According to r2SCAN, ZrHf (space group P6̄m2) has an electronic DOS in a window of about ±0.2 eV centered on the Fermi energy of 0.751 states/eV per atom.
According to PBEsol, Ni₂PdPtGe₄ (space group Pm) ((001) in-plane biaxial strain of +2%) (remark: doubtful: the average over energy may be far from the value at the Fermi level itself, and can even change the other way) has an electronic DOS in a window of about ±0.2 eV centered on the Fermi energy of 0.283 states/eV per atom.
According to PBEsol, PtPdSi (space group I-4m2) has an electronic DOS in a window of about ±0.2 eV centered on the Fermi energy of 0.429 states/eV per atom and a Fermi-surface average of v_F of 6.776 10⁵ m/s.
According to vdW-DF2, PbSnHfNbO6 (space group F-43m) has an electronic DOS in a window of about ±0.2 eV centered on the Fermi energy of 0.419 states/eV per atom.
At the LDA level, antiperovskite SnSc₃C (lattice parameters set to Sc₃AlC values) shows an electronic DOS in a window of about ±0.2 eV centered on the Fermi energy of 0.485 states/eV per atom.
According to WC, AgPtMg₂ (space group P4/mmm) (strained +5.4% in shear between [100] and [001]) has an electronic DOS in a window of about ±0.2 eV centered on the Fermi energy of 0.331 states/eV per atom and a Fermi-surface average of v_F of 7.892 10⁵ m/s.
According to r2SCAN, bcc indium metal has an electronic DOS in a window of about ±0.2 eV centered on the Fermi energy of 0.443 states/eV per atom, a Fermi-surface average of v_F of 15.94 10⁵ m/s, an elastic constant C11 of 36.84 GPa, an elastic constant C12 of 42.73 GPa and an elastic constant C44 of 7.26 GPa.
According to r2SCAN, half-Heusler MgAuSn (space group F-43m) (+2.4% uniaxial strain along [110]) has an electronic DOS in a window of about ±0.2 eV centered on the Fermi energy of 0.334 states/eV per atom and a Fermi-surface average of v_F of 10.19 10⁵ m/s.
At the LAK level, ZnCd₂Pt (space group P4/mmm) ([001] axis strained uniaxially by +2%) shows an electronic DOS in a window of about ±0.2 eV centered on the Fermi energy of 0.315 states/eV per atom and a Fermi-surface average of v_F of 10.55 10⁵ m/s.
According to SCAN, B1 hafnium mononitride ((001) in-plane biaxial strain of -3%) has an electronic DOS in a window of about ±0.2 eV centered on the Fermi energy of 0.275 states/eV per atom, a Fermi-surface average of v_F of 11.55 10⁵ m/s, a strain-induced change in total energy of 49.35 meV atom⁻¹ and an average of the two in-plane principal stresses (tension taken as positive) of -25.39 GPa.
According to LDA, ZnNi (space group R3̄m) has an electronic DOS in a window of about ±0.2 eV centered on the Fermi energy of 0.693 states/eV per atom.
At the optB88-vdW level, TaWCr2P4 (space group Amm2) shows an electronic DOS in a window of about ±0.2 eV centered on the Fermi energy of 0.435 states/eV per atom.
According to LAK, VWN2 (space group Pmm2) (-1.6% uniaxial strain along [001]) has an electronic DOS in a window of about ±0.2 eV centered on the Fermi energy of 0.479 states/eV per atom, a Fermi-surface average of v_F of 3.971 10⁵ m/s, a strain-induced change in total energy of 4.979 meV atom⁻¹ and a σ_uniaxial (tensile > 0) of -9.972 GPa.
According to vdW-DF-C09, CuTi (space group P3m1) (lattice parameters set to AlCu values) has an electronic DOS in a window of about ±0.2 eV centered on the Fermi energy of 0.945 states/eV per atom.
According to WC, SbIn (space group C2/m) has an electronic DOS in a window of about ±0.2 eV centered on the Fermi energy of 0.519 states/eV per atom and a Fermi-surface average of v_F of 11.70 10⁵ m/s.
According to PBEsol, ZrTe2 (space group P-3m1) has an electronic DOS in a window of about ±0.2 eV centered on the Fermi energy of 0.342 states/eV per atom and a Fermi-surface average of v_F of 5.419 10⁵ m/s.
At the LDA level, chromium orthoniobate (space group I4̄m2) (+3% (001) biaxial strain, out-of-plane dimension fixed) shows an electronic DOS in a window of about ±0.2 eV centered on the Fermi energy of 0.090 states/eV per atom, a spin polarization P close to the Fermi level of 69.41 % and a maximum local spin moment of 2.757 μB.
According to WC, TiZrCu (space group I4mm) has an electronic DOS in a window of about ±0.2 eV centered on the Fermi energy of 0.603 states/eV per atom and a Fermi-surface average of v_F of 3.498 10⁵ m/s.
According to BLYP, TaNbO₄ (space group I4̄m2) has an electronic DOS in a window of about ±0.2 eV centered on the Fermi energy of 0.256 states/eV per atom.
At the optB88-vdW level, IrNi3GeSi3 (space group Pm) shows an electronic DOS in a window of about ±0.2 eV centered on the Fermi energy of 0.292 states/eV per atom.
At the PBE+D3(BJ) level, Pt₃S₂Se₄ (space group P3m1) ((0001) in-plane biaxial strain of +0.5%) (remark: doubtful) shows an electronic DOS in a window of about ±0.2 eV centered on the Fermi energy of 0.188 states/eV per atom.
At the WC level, SnNi₄Nb (space group F4̄3m) (lattice parameters set to ZrNi₄Sn values) (remark: doubtful: the smearing may have much effect on the result) shows an electronic DOS in a window of about ±0.2 eV centered on the Fermi energy of 1.072 states/eV per atom and a maximum local spin moment of 0.000 μB.
At the PW91 level, NbTiSr₂S₆ (space group P4/mmm) (remark: doubtful) shows an electronic DOS in a window of about ±0.2 eV centered on the Fermi energy of 0.235 states/eV per atom.
At the vdW-DF-cx level, HfWMo2N4 (space group P2/m) (+1.5% biaxial strain in the (100) plane) shows an electronic DOS in a window of about ±0.2 eV centered on the Fermi energy of 0.450 states/eV per atom.